Calculated properties

HSE06 gives a technetium substitutional on indium in bixbyite indium(III) oxide (Ia-3, No. 206) (charge +2, spin 1, on the In site with 6 O at a mean 2.19 Å, about C2 symmetry, nucleus: In with 6 O at 2.15 to 2.34 Å, 3.4 Å from the atom with the most spin, mean of 2 alike) (remark: the isotropic part lacks core polarization) a smallest-magnitude principal value of the ¹¹⁵In hyperfine tensor of 55.1 MHz, an A(¹¹⁵In) principal value (second largest in magnitude) of 55.4 MHz and a ¹¹⁵In hyperfine A-tensor eigenvalue with the largest absolute value of 60.6 MHz.
RPBE on r²SCAN geometries gives potassium diffusing by the vacancy mechanism in TiRu (Pm-3m, No. 221) (Ru-site substitutional–vacancy pair, vacancy also on the Ru site) (remark: not checked against measurements; activation energies built on it missed their lab check) an activation energy for migration in three dimensions of 3.82 eV and an E_saddle,max (solute hops) − E_min (solute–vacancy pair) of 3.82 eV.
r²SCAN ΔSCF predicts that a Zn atom (neighbours O at 2.00, 2.01, 2.03, 2.04 and 2.48 Å; nearest metal Zn at 2.80 Å) in amorphous In-Ga-Zn-O (In:Ga:Zn = 5:1:3) (quenched, defect-free, sample ID 6) (remark: not checked against measurements; a learned potential made the glass) has a ΔBE(Zn 2p) relative to the Zn mean in the defect-free film of 0.06 eV.
r²SCAN on HSE06 geometries predicts that a scandium substitutional on silicon neighboring a fluorine substitutional on carbon in 4H-silicon carbide (4H polytype, charge +1, spin 1/2, on the hexagonal site of C and the quasi-cubic site of Si, about Cs symmetry, nucleus: Si with 4 C at 1.87 to 1.90 Å, 2.89 Å from the atom with the most spin) (remark: the isotropic part lacks core polarization) has a ²⁹Si isotropic hf coupling (A_xx + A_yy + A_zz)/3 of -41.4 MHz and an anisotropic part b of the silicon-29 hyperfine interaction (where A∥ = a + 2b) of -3.78 MHz.
r²SCAN ΔSCF on r²SCAN+rVV10 geometries predicts that a C atom (bonded to 3 H and N; one of 4 alike) of intact adsorbed Zr(NEtMe)4 on Ir(111) (clean surface) (areal coverage of 0.63 per square nanometer) (remark: its lab check passed, but had no case like this) has a C 1s binding energy (referenced to the Fermi level, calibrated to one measured line) of 284.54 eV.
rev-vdW-DF2 + harmonic transition-state theory predicts that B diffusion into the Nb(110) surface (B areal density 1.6 nm⁻², initial state: most stable surface site, final state: most stable subsurface site no deeper than 2.15 Å) (remark: not checked against measurements) has a base-10 logarithm of the rate constant in s⁻¹ at 200 °C of 6.1, a base-10 logarithm of the rate constant in s⁻¹ at 300 °C of 7.3 and a base-10 logarithm of the rate constant in s⁻¹ at 400 °C of 8.1.
r²SCAN predicts that the 12 O atoms (those within 4 Å of the defect) at an O vacancy (charge 0; the missing O was bonded to 1 In, 2 Ga and 1 Zn; nearest metals Ga at 1.6 Å, Ga at 1.6 Å, In at 2.2 Å, Zn at 2.4 Å and In at 3.7 Å) in amorphous In-Ga-Zn-O (In:Ga:Zn = 2:1:1) (remark: not checked against measurements; a learned potential made the glass) has a mean initial-state chemical shift in O 1s binding energy with respect to the same sites in the defect-free host of 0.07 eV.
PBEsol on HSE06 geometries predicts that a palladium substitutional on zinc in ZnO (zinc(II) oxide) (charge 0, spin 1, about Cs symmetry, nucleus: Zn with 4 O at 1.97 to 1.98 Å, 3.2 Å from the atom with the most spin) (remark: the isotropic part lacks core polarization) has an isotropic hyperfine coupling constant of ⁶⁷Zn of -2.06 MHz and a Zn-67 anisotropic HFCC A_dip (A∥ = A_iso + 2A_dip) of -0.29 MHz.
r²SCAN+rVV10 gives the etch step *Ga + *SbH2 + HCl(g) → *Ga-Cl + SbH3(g) (HCl turning SbH2 into SbH3; once the site has reacted with 2 HCl) on bare GaSb(110) (1.58 nm² cell) (remark: its k-points omit Γ, so the gap may be too wide) a position of the slab's highest filled level prior to reaction, with the vacuum level set to zero of -5.49 eV, a slab conduction band minimum (CBM) including surface states, relative to vacuum, before reaction of -4.17 eV, a vacuum-aligned highest occupied level of the product slab, free of gaseous products of -5.71 eV and a vacuum-aligned lowest unoccupied level of the product slab, free of gaseous products of -4.43 eV.
PBE0-D3(BJ)/SMD//B3LYP-D4 with no outer waters gives the aqueous conversion of [PbBr(H2O)4]⁺ (roughly square pyramidal, singlet) to [PbBr(H2O)2]⁺ (trigonal pyramidal, singlet) (balancing H2O in the liquid state) (remark: not checked against measurements) a ΔG° at 25 °C of -8.1 kJ mol⁻¹.
r²SCAN with a full core hole predicts that an O atom (neighbours Ga at 1.87 Å (which has 4 O), In at 2.19 Å (6 O), In at 2.33 Å (6 O), In at 2.46 Å (7 O)) in amorphous In-Ga oxide (In:Ga = 3:1) (defect-free, quenched sample 7, 1 eV broadening, energy scale calibrated to ZnO's measured peak) (remark: not checked against measurements; a learned potential made the glass) has a σ_peak (O K-edge absorption, 1st of 2 peaks) of 1.26 Mb and a peak absorption cross section at the oxygen K edge (2nd peak out of 2) of 1.06 Mb.
r²SCAN+rVV10 predicts that the reaction CH3* + H* → CH2* + H2(g) (elimination from an adsorbed fragment; the group's H leaves with the other site's H) at two neighbouring top atoms (In-CH3 and In-H) on H-terminated InN(0001) apart from the reaction site (θ_H = 0.75 ML, cell area 1.30 nm²) has a R(H-H) in the transition-state geometry, new bond of 0.92 Å, a TS bond length of the C–H bond that is cleaved of 1.57 Å, a TS bond length of the In–H bond that is cleaved of 1.94 Å and a lower bound on the imaginary mode frequency at the first-order saddle point of 842 cm-1.
rev-vdW-DF2//r²SCAN+rVV10 gives the reaction AsH2C(CH3)3(g) → AsHC(CH3)3* + H* (dissociative adsorption; AsHC(CH3)3 goes to the Ga atom and H to the As atom) at two bonded surface atoms (bare Ga and bare As) on clean (110) surface of GaAs (1.35 nm² surface cell) (remark: not checked against measurements) a reactant adsorption energy (negative if bound) of -0.81 eV and an energy change on going from the separated reactants to the product of -0.66 eV.
rev-vdW-DF2 on r²SCAN+rVV10 geometries gives the reaction Ge-Se + HCl → Ge-Cl + H-Se of one molecule with one Ge-Se bond in amorphous GeSe2 (at one 2.44 Å bond picked for a low transition state, with the attacked Ge bonded to 2 Se, and the leaving Se to 2 Ge at an angle of 94° to the bond) (remark: barely checked against measurements; a learned potential made the glass; probably about 0.2 eV too low, to judge by coupled cluster on molecules; the attacked bond doesn't fully break) a transition-state energy relative to the gas-phase molecule and pristine glass of 0.39 eV and a reaction barrier measured from the molecule's most stable state beside the bond of 0.54 eV.
B3LYP-D4/C-PCM with no outer waters gives aqueous [AsO3(C6H5O2)]²⁻ (tetrahedral, singlet, ligand bound by 1 phenolic O, protonated at phenolic O; ligand, in any protonation state: catecholate) a bond length As–O(phenolic) of 1.851 Å, a shortest oxo–As bond length of 1.672 Å and a d_max(As=O) of 1.696 Å.
optB88-vdW//rev-vdW-DF2 gives MoBr4 on Al-precovered Mo(110) (14.3 Al/nm²) (surface cell area 1.12 nm²) (remark: the same calculation in rev-vdW-DF2 missed its lab check on clean surfaces; it may split as it lands) an adsorption energy, with more negative values meaning stronger binding of -3.67 eV.
r²SCAN gives an O atom (bonded to 2 In and 1 Ga at 1.82 to 2.16 Å) in amorphous In-Ga-Zn oxide (In:Ga:Zn = 10:1:1) (defect-free, quenched sample 5) (remark: such values missed their lab check; a learned potential made the glass) a ¹⁷O quadrupole coupling constant (C_Q) of 5.14 MHz and a quadrupolar asymmetry of 0.28.
r²SCAN+rVV10 predicts that the reaction Hf* + 4 F* + 2 CH3COOH(g) → Hf vacancy + HfF2(CH3COO)2(g) + 2 HF(g) at a top Hf atom (originally bonded to 6 F; already out on the surface, 6.3 Å from its lattice site) on fluorinated m-HfO2(-111) with 18.3 F/nm² (rebuilt surface geometry, in-plane cell area 1.31 nm²) (remark: this method missed its lab check on which materials etch; the surface has many rebuilt forms, and lower ones may exist; the surface is metastable, as it has a lower form) has a net reaction energy per atom removed of 2.66 eV.
HSE06 on r²SCAN geometries predicts that an O atom (bonded to 3 Ga at 1.80 to 2.07 Å) in gallium zinc oxide (amorphous, 5 Ga per 1 Zn) (quenched, defect-free, sample ID 5) (remark: such values missed their lab check; a learned potential made the glass) has a ¹⁷O quadrupole coupling constant (C_Q) of 5.00 MHz.
binary-encounter-Bethe (BEB) theory on G0W0 levels//ωB97X-D3(BJ) gives gaseous LuH2 (name: lutetium dihydride) (remark: not checked against measurements) a Maxwell-averaged electron ionisation rate coefficient ⟨σv⟩ at T_e = 2 eV of 8.4e-16 m³/s, a Maxwell-averaged electron ionisation rate coefficient ⟨σv⟩ at T_e = 3 eV of 4.1e-15 m³/s, a Maxwell-averaged electron ionisation rate coefficient ⟨σv⟩ at T_e = 5 eV of 1.8e-14 m³/s and a Maxwell-averaged electron ionisation rate coefficient ⟨σv⟩ at T_e = 10 eV of 6.4e-14 m³/s.
DD-r²SCAN gives interstitial fluorine in quartz (silicon dioxide) (P3221, No. 154) (M_tot = 0 μ_B at q = +1, M_tot = 1 μ_B at q = 0, metastable state at q = +1) (remark: the same atoms are lower as another defect; one vibration describes it poorly; from an extrapolated curve; such values missed their lab check) a Huang–Rhys factor for lattice relaxation after the charge-state change 0 → +1, evaluated in charge state +1 of 93.
r²SCAN+rVV10 on rev-vdW-DF2 geometries predicts that an ordered monolayer of the phosphonic acid C8H19O3P (R-PO(OH)2 → RPO3H* + ½ H2, R = octyl) on bare ZrN(100) (3.18 molecules per nm², 1 per cell) (remark: not checked against measurements) has a reaction energy per molecule relative to the uncoated surface and gas-phase molecules (negative = favorable) of -4.77 eV and a Φ_bare of 2.28 eV.
r²SCAN+rVV10 gives the band of the Si-N stretch of NH2 bonded to Si (3 modes per cell) at the reacting site before the step N-H* + SiMe3(NMe2) → N-SiMe3* + HNMe2 on Si(100)-(2×1), with one NH2 and one H on each dimer, and every NH2 on the same side of the row (1.2 nm² cell) an intensity-weighted mean harmonic frequency of 810 cm-1 and a harmonic band position after H → D exchange of 770 cm-1.
r²SCAN predicts that ordered O-for-N substitution (1 per 8 N sites) in AlN (aluminum nitride) (P63mc, No. 186) (wurtzite, charge-neutral Al8N7O supercell, space group P1, uniaxial tension along [0001], other stresses relaxed) (remark: the cell distorts with no load, and only one orientation of that was followed; a metastable form, as the cell has a lower one with no load) has a volumetric strain at a tensile strain of 1% of 0.6 %, a volumetric strain at a tensile strain of 2.5% of 1.6 %, a volumetric strain at a tensile strain of 5% of 3.2 %, a volumetric strain at a tensile strain of 7.5% of 5.1 %, a volumetric strain at a tensile strain of 10% of 7.1 % and a volumetric strain at a tensile strain of 12.5% of 9.2 %.